TASK on r2SCAN geometries predicts that GaAs (F-43m) at a substitutional Ti doping level of 6.9×10²⁰ cm⁻³ (Ga-site dopant fraction x = 3.12%) (periodic dopant array, charge state q = 0, cell fixed to the undoped r2SCAN lattice, local symmetry -42m, no SOC) (remark: not checked against measurements; another form is close in energy, and other methods may prefer it) has a share of the conduction band edge on Ti of 0.1 % and a spin splitting of the conduction band edge (minority minus majority) of 0.003 eV.
LAK on r2SCAN geometries predicts that an In atom (bonded to 6 O at 2.12 to 2.27 Å) in amorphous In-Zn oxide (In:Zn = 1:1) (defect-free, quenched sample 6) (remark: such values missed their lab check, which had only other elements; a learned potential made the glass) has a quadrupole coupling C_Q of ¹¹⁵In of 97 MHz.
PBEsol on HSE06 geometries gives the C–Y complex (CO–YAl) in alpha-alumina [R-3c, no. 167] (charge 0, spin 1, about C1 symmetry, nucleus: Al with 5 O at 1.86 to 1.99 Å and 1 C at 1.96 Å, 1.96 Å from the atom with the most spin) (remark: the isotropic part lacks core polarization) an isotropic ²⁷Al hyperfine coupling a of 17.7 MHz and an axial ²⁷Al hyperfine coupling b (A∥ = a + 2b) of 4.41 MHz.
HSE06 gives the Au–Mn complex (Au_{Si}–Mn_{i}) in silicon-I (charge +1, spin 3/2, about C3v symmetry, nucleus: Si with 4 Si at 2.35 to 2.37 Å, 6.08 Å from the atom with the most spin, mean of 6 alike) (remark: may be spin-contaminated; sensitive to the k-mesh; the isotropic part lacks core polarization) a principal ²⁹Si hyperfine value (smallest in size) of 3.41 MHz, a principal ²⁹Si hyperfine value (middle in size) of 3.64 MHz and a principal ²⁹Si hyperfine value (largest in size) of 7.32 MHz.
r2SCAN+rVV10 gives an unsupported 6-cation-layer (111) slab cleaved from ferroelectric o-HfO2 (Pca21) (polarization along c, 1×2 surface cell, positive and negative polar surfaces bearing 2 OH⁻ and 2 H⁺ respectively, Al-doped (2 on Hf sites, with 1 O vacancy, per 90 Å² cell), dopants in the surface cation layer on the negative side) (remark: not checked against measurements; includes a lasting rearrangement of the host) a mean effective coordination number of Al of 4.4, a mean bond length of Al of 1.837 Å, a mean Bader charge of Al of 2.49 e, a shortest distance from Al to Al of 3.07 Å, a shortest distance from Al to O vacancy of 2.49 Å and a mean change in the bond vectors far from the dopants of 0.00 Å.
PBE0-D3(BJ) gives gaseous RhCl(CO)2 (partial pressure 10 Pa in 100 Pa of N2) (remark: not checked against measurements) a log10 of the equilibrium fraction of formula units that are monomers (100 °C) of -10.0, a log10 of the equilibrium fraction of formula units that are monomers (200 °C) of -6.4, a log10 of the equilibrium fraction of formula units that are monomers (300 °C) of -4.0 and a log10 of the equilibrium fraction of formula units that are monomers (400 °C) of -2.3.
r2SCAN predicts that an O atom (bonded to 3 In and 1 Zn; 2.69 Å from the defect) at an O vacancy holding one H (charge +1; as H on metal; the missing O was bonded to 4 In; nearest metals In at 2.0 Å, In at 2.4 Å, In at 2.4 Å, In at 2.9 Å and In at 3.4 Å) in a-InZnO (In:Zn = 5:1) (remark: not checked against measurements; a learned potential made the glass; without the cell's charged background, about 0.2 eV higher per unit of positive charge; with the core hole its sign may differ) has an initial-state O 1s binding-energy shift (relative to its element's mean in the defect-free film) of 0.60 eV and an initial-state O 1s binding-energy shift (relative to the same atom without the defect) of 0.34 eV.
LAK on r2SCAN geometries predicts that an O atom (bonded to 3 In and 1 Zn; 3.17 Å from the defect) at an O vacancy holding two H (charge +2; as one H on metal and a hydroxyl; the missing O was bonded to 1 In and 2 Zn; nearest metals Zn at 1.7 Å, In at 2.1 Å, Zn at 2.5 Å, In at 3.4 Å and In at 3.5 Å) in a-InZnO (In:Zn = 2:1) (remark: such values missed their lab check; a learned potential made the glass) has a quadrupole coupling C_Q of ¹⁷O of 2.59 MHz.
RPBE//r2SCAN+rVV10 predicts that the etch step (*Ge)SiH2F + HF(g) + H2O(g) → *GeH + H2O(g) + SiH2F2(g) (HF breaking the last Si-Ge back bond, with H2O as the proton's relay) on Ge(111), with one H on each top Ge atom (1.25 nm² cell) (remark: not checked against measurements) has a co-adsorption energy of both molecules before reaction (negative if bound) of -0.20 eV, a reaction energy (from the separated reactants to the separated products) of -1.22 eV, a reaction energy (from the separated reactants to the adsorbed products, before desorption) of -1.03 eV and a desorption energy of both gaseous products of -0.19 eV.
LAK on r2SCAN geometries predicts that an O atom (bonded to 1 In, 1 Ga and 1 Zn at 1.85 to 2.11 Å) in amorphous In-Ga-Zn oxide (In:Ga:Zn = 1:1:4) (defect-free, quenched sample 5) (remark: such values missed their lab check; a learned potential made the glass) has a quadrupole coupling C_Q of ¹⁷O of 4.49 MHz.
r2SCAN+rVV10 on rev-vdW-DF2 geometries predicts that an ordered monolayer of the phosphonic acid C8H19O3P (R-PO(OH)2 → RPO3* + H2, R = octyl) on bare NiAl(110) (4.33 molecules per nm², 1 per cell) (remark: not checked against measurements) has a reaction energy per molecule (from the uncoated surface and the gas, negative if favourable) of -2.79 eV and a work function of the uncoated surface of 4.90 eV.
r2SCAN gives an O atom (bonded to 2 In and 1 Zn; 3.24 Å from the defect) at two interstitial H from a split H2 (charge 0; as one H on metal and a hydroxyl; the metals nearest to either H are In at 1.7 Å, Zn at 2.4 Å, Zn at 2.4 Å, In at 2.8 Å and Zn at 3.4 Å) in low-density amorphous InGaZnO4 (4.75 g/cm³) (remark: such values missed their lab check; a learned potential made the glass; the structure isn't a minimum in HSE06) a quadrupole coupling C_Q of ¹⁷O of 4.62 MHz and a field-gradient asymmetry η of 0.68.
r2SCAN on r2SCAN+rVV10 geometries predicts that an N atom (bonded to 2 C and Hf; one of 2 alike) of intact adsorbed Hf(NMe2)4 on bare Pt(111) (coverage 0.94 per nm²) has a Bader charge of N (ground state) of -1.27 e, a Bader charge of N (with the core hole, counting its charge) of -1.18 e and an adsorbate's gain of Bader electrons with the core hole (which overstates the charge transfer) of 0.59.
PBE0-D3(BJ)//ωB97X-D3(BJ) predicts that the reactant complex of the gas-phase protolysis TaBr5 + H2O2 → Ta(OOH)Br4 + HBr (singlet) (remark: not checked against measurements) has an enthalpy at 298 K relative to the separated reactants of -62.2 kJ/mol.
ωB97X-D3(BJ) gives Ga(CH3)3 + NH2 → Ga(CH2)(CH3)2 + NH3 (abstraction, gas phase) a Hirshfeld charge on the Ga in the first product of 0.49 e, a N-H distance (new bond in the second product) of 1.01 Å, a N-H Mayer bond order (new bond in the second product) of 1.00 and a Hirshfeld charge on the N in the second product of -0.33 e.
rev-vdW-DF2 gives the cleavage of CH3C(O)CHC(CH2)O* into CH3CCHC(CH2)O* and O* on the Al/Cu-terminated (101) surface of θ-phase CuAl2 (remark: not checked against measurements) a reaction energy (each species adsorbed separately) of -0.91 eV.
HSE06 gives Ge on Al's site next to Zr on Al's site in wurtzite AlN [P63mc] (charge +1, spin 1/2, about Cs symmetry, nucleus: Al with 4 N at 1.87 to 1.92 Å, 2.94 Å from the atom with the most spin, mean of 2 alike) (remark: this charge is never the stable one) a quadrupole coupling eQVzz/h of ²⁷Al of -4.52 MHz, a field-gradient asymmetry η of 0.70, a net spin on the atom (in its Voronoi cell) of 0.013 electrons, a net s spin on the atom (in its PAW sphere) of 0.001 electrons, a net p spin on the atom (in its PAW sphere) of 0.001 electrons and a net d spin on the atom (in its PAW sphere) of 0.002 electrons.
BEEF-vdW on rev-vdW-DF2 geometries gives an ordered monolayer of the thiol C8H18S (R-SH → RS* + H*, R = octyl, H* on a surface anion) on bare tetragonal SrTiO3(001), SrO-ended (remark: this kind of calculation missed its lab check; at one density or more, protons moved, so the layer isn't quite the equation's product) a packing density with the lowest energy per molecule (out of 3.3 and 4.95) of 3.30 molecules/nm².
PBEsol predicts that the band of the Si-O stretch of OH bonded to Si (mixed with the bend of OH bonded to Si; motion of the slab's own bonds; one mode per cell) at the reacting site before the step Hf-O-H* + Zr(NMe2)4 → Hf-O-Zr(NMe2)3* + HNMe2 (earlier: HfCl4 binds at O-H and loses Cl as HCl, then H2O replaces the grafted group's Cl with OH, releasing HCl (three times)) on α-cristobalite SiO2(101) surface with 4.9 single silanol groups per nm² (A_cell = 1.6 nm²) (remark: such values missed their lab check in r2SCAN+rVV10) has a harmonic wavenumber of 940 cm-1.
r2SCAN gives Cu on Al's site at the As core of the 90° Shockley partial in AlAs [F-43m] (Burgers vector 1/6⟨112⟩, line along ⟨110⟩, glide plane (111), core structure: glide set, with the double-period reconstruction, one defect per 16.1 Å of line) a distance from Cu to its nearest atom (at the core, charge -2) of 2.37 Å, a Löwdin charge of Cu (at the core, charge -2) of 0.74 e, a distance of its best site from the core's centre (charge -2) of 0.8 Å and an excess Voronoi volume of its best site in the clean core (charge -2) of 2.6 %.
r2SCAN+rVV10//rev-vdW-DF2 predicts that the reaction (CH3)2NNH2* → N(CH3)2* + NH2* on Ru(0001) precovered with 1.3 dmbd per nm² (1.59 nm² cell, dmbd: 2,3-dimethylbutadiene) (remark: the same calculation in rev-vdW-DF2 missed its lab check on clean surfaces' barriers) has an activation barrier from the adsorbed reactant of 0.42 eV.
one-shot HSE06 on r2SCAN+rVV10 orbitals and geometries predicts that an unsupported 8-cation-layer (011) slab cleaved from ferroelectric o-Hf0.5Zr0.5O2 (Pca21) (polar c axis, alternating Hf and Zr planes, 3 O adsorbed as peroxide on each surface per 37 Å² cell) (remark: not checked against measurements; the k-mesh can miss a band edge) has an electron affinity (from the bulk band edge, polarization's positive face) of 2.74 eV and an electron affinity (from the bulk band edge, polarization's negative face) of 3.90 eV.
PBEsol on rescaled r2SCAN geometries gives a freestanding (001) thin film (t = 1.88 nm) of iridium monosilicide [Pnma, no. 62] ([100] transport at 300 K, 24 atomic layers, two Si-terminated surfaces with an as-cut outer Si–Ir interlayer distance of 0.89 Å) (remark: not checked against measurements) a ballistic conductance per width of 3.87 G₀/nm, a ballistic conductance per cross-sectional area of 0.160 ×10¹⁵ S/m², a ratio to the bulk's ballistic conductance per area of 0.799 and a ratio to the bulk's conductivity (at the same constant relaxation time) of 0.507.
r2SCAN on r2SCAN+rVV10 geometries gives the reaction Nb-O + H2 → Nb-H + H-O of one molecule with one Nb-O bond in glassy Nb2O5 (single reaction site chosen for low ETS and low E_product, 1.88 Å bond, first shell of attacked Nb: 5 O, of leaving O: 2 Nb, θ(Nb–O–Nb) = 99°) (remark: not checked against measurements; a learned potential made the glass; the search is unsure in glasses with a metal) an energy of the molecule beside the bond before it reacts (relative to the free gas and the empty glass) of 0.59 eV.